α-Al2O3, (Hf(Al)–H(i)) defect complex, charge -1, spin 1/2, about C1 symmetry, nucleus: Al with 6 O at 1.83 to 2.00 Å, 2.89 Å from the atom with the most spin by DD-PBE0 on HSE06 geometries (remark: the isotropic part lacks core polarization) => isotropic ²⁷Al hyperfine coupling a 15.6 MHz, axial ²⁷Al hyperfine coupling b (A∥ = a + 2b) 0.50 MHz